r²SCAN predicts that Y2W2O9 [#14] has a magnetic moment per atom of 0.00 μB per atom.

r²SCAN predicts that the (111) surface plane of Zr2TcAl [#225] has a work function of 3.99 eV.

r2SCAN+rVV10 predicts that the (001) surface plane of BaSn3S4 [#11] has an ionization potential (semilocal DFT) of 4.56 eV and an EA (semi-local DFT) of 3.72 eV.

r2SCANh gives Mg16S15I [#217] a calculated bandgap of 0.00 eV.

Experimentally, Ta2Al (P42/mnm) has a formation enthalpy of -34.2 kJ/mol (298 K, Knudsen effusion mass spectrometry). r²SCAN predicts that Ta2Al [#140] has an E_f of -0.21 eV/atom.

r²SCAN gives FeCo5Ga4 [#123] a particle elongation (Gibbs–Wulff construction) of 1.04, a particle flatness (Wulff model) of 1, a surface energy weighted by Wulff facet area fractions of 1.84 J/m², a 5 nm particle formation energy of -0.025 eV/atom and a sphericity of the Wulff shape of 0.92.

r²SCAN gives Ca12Ti11Si(BO3)24 [#2] a V/N of 10.3 A^3/atom.

r²SCAN gives La6Ir3Ga [#11] a bulk modulus B of 53 GPa.

r²SCAN gives Zr3N2 [R-3m] a magnetic moment per atom of 0.00 μB per atom.

r²SCAN predicts that the (100) surface plane of Ta4NiAl [#124] (NSP calculation) has a surface formation energy of 2.87 J/m².

a learned potential, on slabs that it relaxed and DFT didn't gives MnNi7As2 [#139] a Wulff-averaged surface energy from slabs optimized by a machine learning interatomic potential without DFT relaxation of 1.74 J/m², a Wulff area fraction of the main facet family from slabs relaxed with a machine-learning potential but not with DFT of 18 %, an equilibrium crystal shape (ECS) flatness (slabs relaxed by ML potential, not DFT) of 1.142, an equilibrium morphology elongation (slabs optimised with an ML potential, not with DFT) of 1 and a sphericity Ψ of the Wulff construction from slabs optimized with a machine-learned interatomic potential and not with DFT of 0.97.

r²SCAN gives BaGaAlSe4 [#125] a r2SCAN electronic dielectric constant of 5.14.